Calculations on YHf₂Zr₃N₆ (C2/m) with GGA-PBEsol yield an electronic density of states near the Fermi level (within about 0.4 eV) of 0.294 states/eV per atom, a VRH shear modulus G of 159.1 GPa, a Hill Young's modulus EH of 395.1 GPa, a Poisson's ratio (Hill) of 0.242, a polycrystalline longitudinal elastic wave velocity vl of 7.098 km/s and a vt (polycrystal) of 4.143 km/s. With r2SCAN+rVV10, we obtain for Rh_Ni in dinickel boride (Ni₂B) (I4/mcm) (1 in 16) an electronic density of states near the Fermi level (within about 0.4 eV) of 0.631 states/eV per atom. With r²SCAN, we obtain for Ni_Si in Hf₅Si₃ (P6₃/mcm) (1 in 12) an electronic density of states near the Fermi level (within about 0.4 eV) of 0.523 states/eV per atom. Calculations on Pt substituting for Ni in MoNiCu2 (P4mm) (1 in 8) with HSE yield an electronic density of states near the Fermi level (within about 0.4 eV) of 0.461 states/eV per atom. Calculations on Hg_In in blue gold (AuIn₂) (1 in 16) with r2SCAN+SOC yield an electronic density of states near the Fermi level (within about 0.4 eV) of 0.316 states/eV per atom. With optB88-vdW, we obtain for TiZrSeTe3 (P1) an electronic density of states near the Fermi level (within about 0.4 eV) of 0.389 states/eV per atom. Calculations on Ta_Hf× (site 1 of 2) in Hf₄TaC₅ (R3̄m) (30-atom cell) with r²SCAN yield an electronic density of states near the Fermi level (within about 0.4 eV) of 0.196 states/eV per atom. Calculations on Ti substituting for Hf in HfSb2 (P4/nmm) (1 in 8) with GGA-PBEsol yield an electronic density of states near the Fermi level (within about 0.4 eV) of 0.370 states/eV per atom. Calculations on Sc8Fe2In3Ga3 (I4/mmm) with r2SCAN+rVV10 yield an electronic density of states near the Fermi level (within about 0.4 eV) of 0.464 states/eV per atom. With GGA-PBEsol, we obtain for Mo_Pt× (next to 4 Mg and 8 Pt) in MgMoPt₆ (P4/mmm) (32-atom cell) an electronic density of states near the Fermi level (within about 0.4 eV) of 0.803 states/eV per atom. Calculations on V_Rh× in Nb₂RhAl₃ (P6₃/mmc) (36-atom cell) with HSE yield an electronic density of states near the Fermi level (within about 0.4 eV) of 0.479 states/eV per atom. With r²SCAN, we obtain for a neutral Y-on-Mg antisite (4-fold site) in Mg4YCu2 (R-3m) (28-atom cell) an electronic density of states near the Fermi level (within about 0.4 eV) of 0.458 states/eV per atom.